Simulation summary

| Compound | Space group | Theory | Formation energy referenced to the R3m phases of Sn₂Ge₂SeTe₃ and Sn₂Pb₂SeTe₃ [meV atom⁻¹] |
|---|---|---|---|
| Sn₄PbGe₃Se₂Te₆ | Pm | DFT (PBEsol) | 4.248 |